formula	space group	theory	electron effective mass m* [mₑ]
Rb2SrBe2H8	R-3m	r2SCAN+rVV10	0.74
KTeO2F	P21/c, No. 14	r2SCAN	5.20
Na5CuO2S	P4/mmm, No. 123	r2SCAN	0.66
NaUO2(BO3)	Pbcm, No. 57	r2SCAN	25.00
Ca3Cu3(AsO4)4	P21/c, No. 14	r2SCAN	13.00
BiMnAlO5	Pbam, No. 55	r2SCAN+U	3.40
KAgSiAs2	Cmme	r2SCAN+rVV10	0.52
CuP15	P-1	r2SCAN+rVV10	1.10
Li6ZnBr8	Fm-3m, No. 225	r2SCAN	0.45
HoBiBr6	C2, No. 5	r2SCAN+rVV10	2.40
Li2BaHfCl8	C2/m, No. 12	r2SCAN+rVV10	2.90
CePaV2O8	C2, No. 5	r2SCAN+U	18.00
CaCdI4	C2/m, No. 12	r2SCAN+rVV10	0.62
magnesium aluminum oxide	Cm, No. 8	r2SCAN	0.44
BaAg(SO4)2	P-1, No. 2	r2SCAN	14.00
NaTl2SbO6	R3, No. 146	r2SCAN	0.25